First-principles data

Within r²SCAN+rVV10, the reaction TaCl5 → TaCl4* + Cl* at a full inhibitor layer of aniline (bound by aniline → C6H6N* + ½ H2; 1.9 per nm²), less one molecule per cell, on clean (0001) surface of ruthenium (1.57 nm² of surface per supercell) is found to have an interatomic distance between the reacting tantalum and chlorine atoms at the transition state of 2.96 Å and an interatomic distance between the reacting chlorine and ruthenium atoms at the transition state of 2.39 Å.